Calculated properties

Compound, Space group, Case, Method, Remark, Result
bromellite (BeO), -, Pt in an interstitial position (Pt_i), DFT-HSE06, a lower state may be missing; this method missed its lab check on levels, zero-phonon energy for electron capture at a centre of charge +1 6.07 eV; lattice relaxation energy for electron capture by the +1 charge state 1.18 eV; mean phonon energy ħω for electron capture at q = +1 102 meV; lower-bound Huang-Rhys factor for capture of an electron by the defect with charge +1 11.6; classical activation energy for non-radiative electron capture by a centre of charge +1 5.09 eV; peak emission energy Eem for electron capture at charge +1 (if radiative) 4.90 eV
O6Pb2TiZr, R3m, Co in an interstitial position (Co_i), DFT-HSE06, a lower state may be missing; this method missed its lab check on levels, "ZPL position for hole capture by a center of charge +1 2.46 eV; Franck-Condon shift dFC for capture of a hole by a center of charge +1 0.96 eV; mean phonon energy ħω for hole capture at q = +1 49 meV; ΔEb (classical, nonradiative hole capture, q = +1) 0.58 eV; emission peak energy for radiative hole capture in charge state +1 1.50 eV; emission bandwidth at 300 K for hole capture by a center of charge +1 0.60 eV"
Al3GaP4, P-43m, "Re on the Al site (ReAl), chemically ordered alloy", r2SCAN with HSE06 band edges, -, zero-phonon energy for electron capture at a centre of charge +1 1.36 eV; lattice relaxation energy for electron capture by the +1 charge state 0.12 eV; photoluminescence linewidth at 300 K for recombination of a conduction-band electron with the defect in charge state +1 0.18 eV
alpha-quartz GeO2, P3121, "vanadium (V, which isn't a vacancy) on Ge's site", DD-RSH-CAM, this method missed its lab check on levels, zero-phonon energy for electron capture at a centre of charge +1 4.33 eV; lattice relaxation energy for electron capture by the +1 charge state 1.40 eV; mean phonon energy ħω for electron capture at q = +1 121 meV; lower-bound Huang-Rhys factor for capture of an electron by the defect with charge +1 11.6; classical activation energy for non-radiative electron capture by a centre of charge +1 1.53 eV; peak emission energy Eem for electron capture at charge +1 (if radiative) 2.93 eV
MgSe4Zn3, P-43m, "W in an interstitial position (W_i), chemically ordered alloy", DD-RSH-CAM, a lower state may be missing; this method missed its lab check on levels, zero-phonon energy for electron capture at a centre of charge +3 2.02 eV; lattice relaxation energy for electron capture by the +3 charge state 0.28 eV; mean phonon energy ħω for electron capture at q = +3 27 meV; lower-bound Huang-Rhys factor for capture of an electron by the defect with charge +3 10.3; classical activation energy for non-radiative electron capture by a centre of charge +3 2.73 eV; peak emission energy Eem for electron capture at charge +3 (if radiative) 1.75 eV
AlAs8Ga7, F-43m, "Mo in an interstitial position (Mo_i), chemically ordered alloy", DFT-HSE06, a lower state may be missing; this method missed its lab check on levels, ZPL position for hole capture by a center of charge 0 0.85 eV
InAl3As4, P-43m, "vanadium (V, which isn't a vacancy) on Al's site, an ordered alloy", DD-RSH-CAM, this method missed its lab check on levels, "ZPL position for hole capture by a center of charge -1 1.29 eV; Franck-Condon shift dFC for capture of a hole by a center of charge -1 0.22 eV; mean phonon energy ħω for hole capture at q = -1 27 meV; lower-bound estimate of the Huang–Rhys parameter S for hole trapping in charge state -1 7.9; ΔEb (classical, nonradiative hole capture, q = -1) 1.33 eV; emission peak energy for radiative hole capture in charge state -1 1.07 eV"
CdMg3Te4, P-43m, "Ru on the Cd site (RuCd), chemically ordered alloy", DFT-HSE06, -, ZPL position for hole capture by a center of charge -1 1.74 eV; Franck-Condon shift dFC for capture of a hole by a center of charge -1 0.17 eV; emission peak energy for radiative hole capture in charge state -1 1.56 eV; emission bandwidth at 300 K for hole capture by a center of charge -1 0.22 eV